crystal; space group; system; method; remark; result; observed
ZnCd₃O₄; Pm3̄m, no. 221; -; PBE+D3(BJ); doubtful: it includes the strain energy of another functional's geometry; formation energy -1.05 eV per atom; -
WC-type niobium nitride(112̄0) slab; -; t_film = 4.4 Å; r²SCAN+rVV10; -; calculated band gap 0.00 eV; bulk NbN (phase not stated): band gap 0 eV (a metal, no gap)
TaNbSb₂; P1, no. 1; -; r2SCAN; -; calculated gap between filled and empty levels 0.038 eV; -
RuIr; -; (110) slab, parent-cubic {100} orientation, with a thickness of about 8 Å; PBE; -; work function 5.02 eV; -
aluminum sulfide; R3̄c, no. 167; neutral S vacancy defect (VS), simulation box of 40 atoms; HSEsol; -; "calculated widest gap near the Fermi level 2.648 eV; calculated gap between filled and empty levels 2.648 eV"; undoped Al2S3 (α, P61): band gap 4.1 eV (300 K)
beta-GaS; P63/mmc; sheet, 1 layer; PBE; -; electron affinity 3.74 eV; -
Sn₂S₃Se; C2/m, no. 12; -; r²SCAN+D3(BJ); -; volume 24.0 Å³ per atom; -
Ga5AlN6; P31m; (10-10) surface, 9.6 Å film; PBE; -; surface energy 1.65 J/m²; -
Pb₃HgSeTe₃; Amm2, no. 38; -; PBEsol; -; formation energy -0.30 eV per atom; -
SiGe; P3̄m1, no. 164; As-for-Ge substitution (AsGe) (site 2 of 3), 1 out of 24; r²SCAN+rVV10; doubtful: the moment doesn't fit the electron count, so bands are partly filled on this k-mesh; "net spin moment of the cell 0.726 μB; largest spin moment on one atom 0.026 μB"; -
ZrTiSi₄(010) slab; Pmmn, no. 59; t_film = 3.6 Å; r2SCAN; doubtful; density of states within about 0.2 eV of the Fermi level 0.376 states/eV per atom; -
galena (lead sulfide); -; (001)-oriented surface, t_film = 5.9 Å; PBEsol; -; calculated smallest direct gap 1.547 eV; bulk PbS (rocksalt, Fm-3m): smallest direct gap 0.41 eV (300 K, direct)
magnesium orthosilicate; P3̄m1, no. 164; -; PBE0@PBE; -; "calculated widest gap near the Fermi level 7.426 eV; calculated gap between filled and empty levels 7.426 eV"; Mg2SiO4 (forsterite, olivine, Pnma): band gap 8.8 eV (approximate)
α-GeTe; R3m; (11-20) surface, 12.7 Å film; PBEsol; doubtful: it includes the strain energy of another functional's geometry; surface energy 0.38 J/m²; -
In3GaP2As2; Amm2; neutral Ga-on-In antisite (site 2 of 2), 32-atom cell, from the pure elements; PBEsol; -; formation energy -0.23 eV; -
MgZn2O3; P3m1; neutral Zn interstitial, 36-atom cell, from the pure elements; PW91; doubtful: it includes the strain energy of another functional's geometry; formation energy 3.81 eV; -
HfZrTi6O16; Pmmm; -; LDA+U; doubtful: the cell and its end members may not have kept one structure; energy of mixing from HfTi3O8 and ZrTi3O8 in the Immm structure 0.068 meV/atom; -
Ga₅P₃As₂(112̄0) slab; R3m, no. 160; t_film = 5.9 Å; LDA; doubtful: it includes the strain energy of another functional's geometry; surface energy 0.95 J/m²; -
Mg₄SnPbP₄; I4̄2m, no. 121; -; r2SCAN; -; "density of states within about 0.4 eV of the Fermi level 0.344 states/eV per atom; highest zone-centre vibration of the computed cell 271.6 cm⁻¹"; -
rock salt rubidium fluoride(001) slab; Fm3̄m, no. 225; t_film = 11.5 Å; SevenNet-0 (machine-learned potential); -; surface energy 0.15 J/m²; -
Ga3AlAs3Sb; Pmm2; -; PET-OMat-S (machine-learned potential); -; formation energy -0.30 eV per atom; -
gamma-nickel; -; -; PBEsol; -; bulk modulus 230 GPa; bulk modulus 177.3 GPa (293 K, unmagnetised, soft)
Li₅CuCl₆; P3m1, no. 156; neutral Li vacancy defect (VLi) (site 3 of 5), 36-atom supercell, elemental reference states; SevenNet-0 (machine-learned potential); -; formation energy 2.93 eV; -
W₃MoS₃Se₅; P3m1, no. 156; Sb-for-Se substitution (SbSe) (site 4 of 5), 1 out of 15; PBE+D3(BJ); doubtful; "net spin moment of the cell 0.145 μB; largest spin moment on one atom 0.021 μB"; -
face-centered tetragonal indium; -; Cd substitutional (CdIn), 1 out of 27; r2SCAN; -; substitution energy 0.13 eV; -
CuNi₃(111) slab; Pm3̄m, no. 221; t_film = 10.1 Å; MEAM (force field); -; surface energy 1.45 J/m²; -
NbW₂Mo₂; I4mm, no. 107; Pb-for-Mo substitution (PbMo) (next to 4 Nb and 4 W), 10% Pb doping; PBE; -; "lattice constant a 3.211 Å; lattice constant c 16.13 Å; mean distance from the doped site to its 8 nearest neighbours 2.871 Å; change in volume per atom 1.792 %"; -
MgZn₃O₄; Pmm2, no. 25; N-for-O substitution (NO) (next to 2 Mg and 2 Zn), 25% N doping; PBEsol; -; "lattice constant a 3.162 Å; lattice constant b 6.420 Å; lattice constant c 4.716 Å; mean distance from the doped site to its 4 nearest neighbours 1.993 Å; change in volume per atom 1.034 %"; -
Sr₃CaPb₁₂; Im3̄m, no. 229; -; r2SCAN; doubtful: the cell and its end members may not have kept one structure; energy of mixing from SrPb3 and CaPb3 in the Pm-3m structure 0.035 meV/atom; -
WMoGe₂Si₂(100) slab; C2/m, no. 12; t_film = 16.2 Å; BLYP; -; density of states within about 0.2 eV of the Fermi level 0.452 states/eV per atom; -
CrMn2Se3; Immm; (100) surface, 3.7 Å film; PBEsol; -; magnetic moment 2.26 μB per atom; -
W₂MoTeO₁₂; P1, no. 1; -; MACE-MPA-0 (machine-learned potential); -; volume 14.1 Å³ per atom; -